At the rVV10 level, Au₂H₂SeS [Cm] (remark: doubtful: the cell and its end members may not have kept one structure) shows an energy of mixing from AuHS and AuHSe in the Aem2 structure of 1.765 meV/atom.